Simulation summary

Q: What does r2SCAN on HSE06 geometries give for the (Ca_Hf + W_Hf) complex in monoclinic hafnium oxide (P21/c) (charge +1, spin 1/2, about C1 symmetry, nucleus: Hf with 7 O at 2.05 to 2.26 Å, 3.78 Å from the atom with the most spin) (remark: this charge is never the stable one)?
A: The net spin on the atom (in its Voronoi cell) is -0.001 electrons.